DFT results

formula, case, functional, remark, "O 1s binding energy shift without final-state effects, relative to the O average in the defect-free film [eV]", initial-state O 1s core-level binding energy shift relative to the same atom in the defect-free structure [eV]
reduced-density amorphous InGaZnO4 (ρ = 4.75 g cm⁻³), "O atom (bonded to 2 In and 1 Zn; 2.95 Å from the defect) at interstitial H (charge +1; as a hydroxyl; nearest metals Ga at 2.4 Å, Zn at 2.6 Å, Ga at 3.2 Å, In at 3.2 Å and Ga at 3.4 Å)", r²SCAN, "not checked against measurements; a learned potential made the glass; includes a lasting rearrangement of the glass; without the cell's charged background, about 0.2 eV higher per unit of positive charge; with the core hole its sign may differ", -0.47, 0.10
amorphous oxide with a metal composition of In:Ga:Zn = 5:1:6, "O atom (bonded to 1 Ga and 3 Zn; 3.00 Å from the defect) at interstitial H (charge -1; as H on metal; nearest metals Zn at 1.7 Å, In at 2.0 Å, In at 2.6 Å, Zn at 3.0 Å and Ga at 3.1 Å)", r²SCAN, "not checked against measurements; a learned potential made the glass; usually not the lowest form at this charge; without the cell's charged background, about 0.2 eV higher per unit of positive charge; with the core hole its sign may differ", 0.80, -0.07